HSE06 fit to orders, Monte Carlo gives orthorhombic BaF4Ni (Cmc21, No. 36) (transition: Néel) a Néel temperature from HSE06 energy mapping of 42 K. As measured, it has a Néel temperature of 70 K (BaMnF4 type, antiferromagnetic order below this temperature, magnetic susceptibility).